First-principles data

Within r²SCAN+rVV10, BaAl2TeI6 (space group P1, No. 1) is found to have a volume of 41.3 Å³ per atom.
Within r²SCAN+rVV10, lithium lanthanum indium telluride (Li2LaInTe4) (space group I-42m, No. 121) is found to have a density of 5.44 g/cm3 and a crystal binding energy relative to isolated atoms of 3.63 eV/atom.
Mo4Ni3Al5B4 (space group Pmmm) was studied in PBEsol, where its mean linear thermal expansion coefficient at room temperature (full QHA, PBEsol) equals 9.0 ppm/°C and its fraction of the positive contribution to thermal expansion canceled by modes with negative Grüneisen parameters at room temperature (PBEsol) equals 1 %.
Within r²SCAN+rVV10, rubidium cadmium fluoride (Rb2CdF4) (space group I4/mmm, No. 139) is found to have a magnetic moment of 0.00 μB/atom.